{"compound": "2×1-reconstructed Ge(001), otherwise H-terminated", "system": "reaction PCl3(g) → PCl2* + Cl* (dissociative adsorption) at the two atoms of one dimer (bare Ge and bare Ge), 2.56 nm² cell", "method": "r2SCAN+rVV10", "d(P–Ge) at the TS (bond formed) [Å]": 2.76, "d(Cl–Ge) at the TS (bond formed) [Å]": 2.36, "TS bond length of the P–Cl bond that is cleaved [Å]": 2.44, "lower limit of the transition-state imaginary frequency [cm^-1]": 121}
{"compound": "bimolecular gas-phase exchange TaHI4 + SiH4 → TaH2I3 + SiH3I", "method": "transition-state theory with Eckart tunneling on r2SCAN-D4//ωB97X-D3(BJ)", "remark": "not checked against measurements", "log₁₀[k_∞(100 °C)/(cm³ molec⁻¹ s⁻¹)]": -25.8, "log₁₀[k_∞(200 °C)/(cm³ molec⁻¹ s⁻¹)]": -23.2, "log₁₀[k_∞(300 °C)/(cm³ molec⁻¹ s⁻¹)]": -21.4, "log₁₀[k_∞(400 °C)/(cm³ molec⁻¹ s⁻¹)]": -20.2}
{"compound": "near-interface V_O–H defect in the o-Hf0.5Zr0.5O2(100)/a-SiO2 stack", "system": "5.9 Å into the orthorhombic Hf0.5Zr0.5O2 from interface 1", "method": "TASK", "remark": "one site in one model; a metastable level in HSE06; the same calculation in HSE06 missed its lab check", "CTL (+1/0) relative to the o-Hf0.5Zr0.5O2 VBM [eV]": 4.55, "CTL (0/-1) relative to the o-Hf0.5Zr0.5O2 VBM [eV]": 4.41}
{"compound": "Rh(111)/Ru(0001) (coherent interface, interfacial solute: Mg)", "system": "substituting for Rh 1.1 Å from the interface plane, one solute atom per 0.75 nm², matched at 1:1 surface cells, rotated by 0°, Ru strained by -0.6% and -0.6%", "method": "r2SCAN meta-GGA", "remark": "not checked against measurements; an idealized interface, with no sites tried inside the Ru", "solute binding energy relative to a substitutional site in bulk Rh, negative if bound [eV]": 0.48}
{"compound": "InGaAs2", "system": "In PKA, CuAu-ordered zinc blende structure, bonded to 4 As, 144-atom cell at 0 K, kicked about 3° off [-1-1-1], 67° from pointing at a bonded neighbour, on a line that passes 2.1 Å from the As atom 4.3 Å ahead", "method": "r2SCAN molecular dynamics", "remark": "may be off, as a trajectory didn't conserve energy well", "largest single-atom E_kin excluding the struck atom, following a recoil of 9.09 eV [eV]": 0.3}
{"compound": "Si3Ge (P-4m2) doped with bismuth to 3.8×10²⁰ cm⁻³ (3.12% of the germanium sites)", "system": "ordered alloy, periodic array of neutral dopants, at the undoped r2SCAN lattice, no spin-orbit coupling", "method": "TASK on r2SCAN geometries", "remark": "not checked against measurements", "band velocity at the Fermi surface normalized to the undoped band's (corrected for the dopant array's band folding)": 1.04, "band-unfolding weight on the Fermi surface [%]": 85, "site-projected band weight on Bi (Fermi surface) [%]": 7.3, "replaced-atom character of the undoped band at the Fermi surface [%]": 1.3}
{"compound": "wurtzite GaN co-doped with Mg (4.17% of cation sites) and Ge (4.17% of cation sites)", "system": "stress-free, one quasi-random Ga44Mg2Ge2N48 cell, uniform polarization reversal through the layered hexagonal structure", "method": "HSE06 on r2SCAN+rVV10 geometries", "remark": "not checked against measurements", "polarisation switching barrier [meV per formula unit]": 470.7}
{"compound": "an extra Ni atom in amorphous MgAl2O4", "system": "Fermi level at mid-gap", "method": "PBEsol on r2SCAN geometries", "remark": "not checked against measurements; a learned potential made the glass", "lowest-energy charge state [e]": 1}
{"compound": "3C polytype of SiC (F-43m) with titanium substituting for 3.12% of the carbon at a dopant density of 1.5×10²¹ cm⁻³", "system": "periodic array of neutral dopants, at the undoped r2SCAN lattice, site symmetry 3m, no spin-orbit coupling", "method": "HSE06 on r2SCAN geometries", "remark": "not checked against measurements", "shift caused by doping in the lowest of the levels split from the top of the valence band [eV]": -0.250, "SW of the lowest VBM sublevel [%]": 76, "doping-induced shift of the second-lowest sublevel of the split valence band edge [eV]": 1.070, "spectral weight of the second-lowest VBM-derived level [%]": 13}
{"compound": "gaseous Te(OEt)2", "system": "name: diethoxotellurium", "method": "G0W0@ωB97X-D3(BJ)//ωB97X-D3(BJ)", "remark": "not checked against measurements", "BE of occupied level 14 (levels counted from the highest, degeneracies grouped) [eV]": 21.0, "BE of occupied level 15 (levels counted from the highest, degeneracies grouped) [eV]": 24.0, "BE of occupied level 16 (levels counted from the highest, degeneracies grouped) [eV]": 30.6}
{"compound": "reaction Rh(Me-amd)(CO)2* → Rh(CO)2* + Me-amd* on Rh(111) precovered with 10.2 Si per nm²", "system": "1.57 nm² cell, Me-amd: N,N'-dimethylacetamidinate", "method": "harmonic transition-state theory on r2SCAN+rVV10//rev-vdW-DF2", "remark": "the same calculation in rev-vdW-DF2 missed its lab check on clean surfaces' barriers; the surface itself rearranges; the slab's lower magnetic state isn't used; may be too fast, as any rise to the separated fragments isn't counted", "log10 of the forward rate coefficient in s⁻¹ at 200 °C": 11.1, "log10 of the forward rate coefficient in s⁻¹ at 300 °C": 11.4, "log10 of the forward rate coefficient in s⁻¹ at 400 °C": 11.6, "log10 of the probability of reaction per surface impingement from the gas at 300 °C": 0.0}
{"compound": "hydroxylated monoclinic ZrO2(-111), with 4.5 bridging OH per nm²", "system": "surface O atom (bonded to Zr, and to Zr of the adsorbate; 0.3 Å above the adsorbate-free surface's top heavy atom) beside the adsorbed product of the step O-H* + (O)2Zr(C5H5)(NMe2)* → (O)3Zr(C5H5)* + HNMe2 (earlier: ZrCp(NMe2)3 binds at O-H and loses NMe2 as HNMe2, then the grafted group loses NMe2 as HNMe2 to another O-H), coverage 0.75 per nm²", "method": "r2SCAN on r2SCAN+rVV10 geometries", "remark": "the product may have lower forms", "ground-state partial charge on O from Bader analysis [e]": -1.23, "Bader charge of O with the core hole (hole charge included) [e]": -0.76}
{"compound": "Be-substituted GaP (F-43m, 3.12% Be occupancy on the Ga site, 7.7×10²⁰ cm⁻³)", "system": "periodic array of neutral dopants, at the undoped r2SCAN lattice, site symmetry -43m", "method": "r2SCAN meta-GGA", "remark": "not checked against measurements", "avg. NN bond length at the Be atom [Å]": 2.215, "Be off-centering distance [Å]": 0.00, "average first-shell distance around the replaced atom in the undoped lattice [Å]": 2.361}
{"compound": "F-terminated amorphous Al2O3 (7.2 F nm⁻²)", "system": "surface Al atom (bonded to F and 3 O; 1.5 Å below the adsorbate-free surface's top heavy atom) beside reacted SiHCl3 (split into Cl2HSi (on O) and Cl (on Al)), coverage 0.90 per nm²", "method": "r2SCAN ΔSCF on r2SCAN+rVV10 geometries", "remark": "its lab check passed, but had no case like this; one small patch, and a learned potential made the glass; the surface is metastable, as it has a lower form; other products may be lower", "Al 2p3/2 relative binding energy (substrate line set to zero) [eV]": -0.17, "initial-state contribution to the Al 2p3/2 core-level shift relative to the substrate peak [eV]": -0.56, "core-hole screening contribution to the Al 2p3/2 BE shift relative to the substrate signal [eV]": 0.39}
{"compound": "Hf_Sc in ScSi(010) (Sc termination, depth 2.6 Å)", "system": "axes c < a < b", "method": "RPBE on rescaled rev-vdW-DF2 geometries", "remark": "the same calculation in rev-vdW-DF2 missed its lab check on pure metals; reference state: run without spin, though it may be magnetic", "ΔE_seg (this site minus the equivalent site at 4.8 Å depth) [eV]": 0.02}
{"compound": "AlN(0001), with three F for every four top Al atoms", "system": "C atom (bonded to 3 H and C; C-C 1.48 Å) of intact adsorbed acetylacetone (enol), coverage 1.00 per nm²", "method": "PBEsol ΔSCF on r2SCAN+rVV10 geometries", "remark": "its lab check passed, but had no case like this; the slab has an unscreened polarization field; the slab's own field lowers the top's lines by roughly 0.55 eV against the substrate's; a bond of the surface opens", "E_B(C 1s) (adsorbate-free surface E_vac = 0, calibrated to one experimental line) [eV]": 291.25}